First-principles data

1. NiZr2P (P2_1/m, #11), (001) surface, Zr termination above P: DFT-r2SCAN work function 2.72 eV
2. Rh5TiSc2B2 (P4/mbm, #127), (100) surface, Sc termination above Rh: DFT-r2SCAN work function 4.15 eV
3. Sn3Ni4Sb (Pmm2, #25), (011) surface, Sn termination above 2 Ni and Sb: DFT-r2SCAN work function 4.55 eV
4. Al3AgCa3Ge2 (P-62m, #189), (11-21) surface, half a plane of AgAl termination above Ca: DFT-r2SCAN work function 3.37 eV
5. TaH (Cccm), (110) surface, ending in TaH2 over Ta: DFT-r2SCAN work function 3.90 eV
6. Al3Ho2Si2 (C2/m, #12), (010) surface, Al3Ho2Si2 termination above Al3Ho2Si2: DFT-r2SCAN work function 3.96 eV
7. LaRhIn5 (P4/mmm), (101) surface, ending in half a plane of La over In: DFT-r2SCAN work function 3.17 eV
8. Fe6LiGe4 (R-3m, #166), (01-12) surface, half a plane of Li termination above Fe: DFT-r2SCAN work function 4.16 eV
9. BaSr2Ca (Fm-3m), (100) surface, ending in half a plane of Sr over BaCa: DFT-r2SCAN work function 2.51 eV
10. InSc3 (Pm-3m, #221), (111) surface, InSc3 termination above InSc3: DFT-r2SCAN work function 3.82 eV
11. IrEu2LiO6 (P2_1/c, #14), (001) surface, 2 O termination above LiIr: DFT-r2SCAN work function 5.94 eV
12. ordered ScMg0.5Zn1.5 (P-3m1, #164), (10-10) surface, half a plane of MgZn termination above ScZn: DFT-r2SCAN work function 3.91 eV